DFT results

* AcHCl2 (space group P21/m): r2SCAN mean Bader atomic volume of actinium 23.3 Å^3, mean Bader atomic volume of hydrogen 11.2 Å^3, mean Bader atomic volume of chlorine 30.3 Å^3
* Cs3AgTe2O8 (space group P-3m1): r2SCAN mean Bader atomic volume of cesium 34.0 Å^3, mean Bader atomic volume of silver 19.3 Å^3, mean Bader atomic volume of tellurium 13.0 Å^3, mean Bader atomic volume of oxygen 18.2 Å^3
* Cr$_2$MoNPt (space group P4/mmm): r2SCAN mean Bader atomic volume of molybdenum 13.0 Å^3, mean Bader atomic volume of chromium 9.8 Å^3, mean Bader atomic volume of platinum 21.8 Å^3, mean Bader atomic volume of nitrogen 8.7 Å^3
* CrS$_6$Ti$_3$ (space group P$\bar{3}$1c): r2SCAN mean Bader atomic volume of chromium 10.2 Å^3, mean Bader atomic volume of titanium 9.0 Å^3, mean Bader atomic volume of sulfur 23.3 Å^3
* MgAl$_2$O$_4$ (magnesium aluminate) (space group R3m): r2SCAN mean Bader atomic volume of magnesium 4.7 Å^3, mean Bader atomic volume of aluminum 3.3 Å^3, mean Bader atomic volume of oxygen 13.6 Å^3
* C$_4$GaNb$_6$ (space group Cmcm): r2SCAN mean Bader atomic volume of niobium 12.9 Å^3, mean Bader atomic volume of gallium 18.7 Å^3, mean Bader atomic volume of carbon 11.7 Å^3
* Bi$_2$CHf$_2$ (space group R$\bar{3}$m): r2SCAN+rVV10 mean Bader atomic volume of hafnium 14.0 Å^3, mean Bader atomic volume of carbon 14.6 Å^3, mean Bader atomic volume of bismuth 33.7 Å^3
* Au$_4$CaMgZn$_2$ (space group R$\bar{3}$m): r2SCAN mean Bader atomic volume of calcium 13.4 Å^3, mean Bader atomic volume of magnesium 5.4 Å^3, mean Bader atomic volume of gold 25.6 Å^3, mean Bader atomic volume of zinc 13.9 Å^3
* Sc6Ag5Au (space group Cmmm): r2SCAN mean Bader atomic volume of scandium 11.9 Å^3, mean Bader atomic volume of silver 27.1 Å^3, mean Bader atomic volume of gold 30.7 Å^3
* Ca2Pd2Al3 (space group C2/m): r2SCAN mean Bader atomic volume of calcium 14.8 Å^3, mean Bader atomic volume of palladium 33.0 Å^3, mean Bader atomic volume of aluminum 15.8 Å^3
* PtScSi$_3$ (space group P2/m): r2SCAN mean Bader atomic volume of scandium 11.5 Å^3, mean Bader atomic volume of platinum 26.0 Å^3, mean Bader atomic volume of silicon 15.6 Å^3
* Al$_{20}$Cr$_2$Gd (space group Fd$\bar{3}$m): r2SCAN mean Bader atomic volume of gadolinium 17.8 Å^3, mean Bader atomic volume of chromium 19.0 Å^3, mean Bader atomic volume of aluminum 15.7 Å^3